Within r²SCAN, RuCo2Ni (P-6m2, #187) is found to have a density of states within about 0.2 eV of the Fermi energy of 0.964 states/eV per atom, an average electron speed at the Fermi level of 3.025 10⁵ m/s, a spin polarization near the Fermi level of -16.66 % and a largest atomic spin magnetic moment of 1.751 Bohr magnetons. Ti3Mo3Al4 (Amm2, #38) was studied in GGA-PBEsol, where its density of states within about 0.2 eV of the Fermi energy equals 0.433 states/eV per atom. B1 lanthanum monotelluride was studied in MS2, where its density of states within about 0.2 eV of the Fermi energy equals 0.641 states/eV per atom and its average electron speed at the Fermi level equals 7.062 10⁵ m/s. GaAlNAs (P3m1, #156) (ε_biax = -0.8% in the (0001) plane) was studied in GGA-PBE, where its density of states within about 0.2 eV of the Fermi energy equals 0.114 states/eV per atom. Si4GeC3 (P-43m, #215) (+0.5% axial strain in the [111] direction) was studied in GGA-PBE (remark: doubtful), where its density of states within about 0.2 eV of the Fermi energy equals 0.114 states/eV per atom. Within GGA-PBE, Sr2TiRuO6 (I4/m) is found to have a density of states within about 0.2 eV of the Fermi energy of 0.584 states/eV per atom. TiCrC2 (R-3m, #166) (ε_biax = +1.5% in the (11-20) plane) was studied in LDA (VWN), where its density of states within about 0.2 eV of the Fermi energy equals 0.480 states/eV per atom and its average electron speed at the Fermi level equals 2.841 10⁵ m/s. In2AsBi (P-4m2) was studied in rSCAN, where its density of states within about 0.2 eV of the Fermi energy equals 0.401 states/eV per atom and its average electron speed at the Fermi level equals 10.24 10⁵ m/s.